tetragonal Si2CGe (#115), carbon-site boron, on 1 of 8 sublattice sites by DFT-PBEsol -> D(E) averaged from about 0.4 eV below to about 0.4 eV above E_F 0.214 states/eV per atom
monoclinic Sb2Ga2Se4TeS (#6) by PBE+D3(BJ) -> D(E) averaged from about 0.4 eV below to about 0.4 eV above E_F 0.242 states/eV per atom
orthorhombic ZrGeSi (#22) by DFT-PBEsol -> D(E) averaged from about 0.4 eV below to about 0.4 eV above E_F 0.333 states/eV per atom
Hf2SSe2Te (P3m1) by vdW-DF2 (remark: doubtful) -> D(E) averaged from about 0.4 eV below to about 0.4 eV above E_F 0.143 states/eV per atom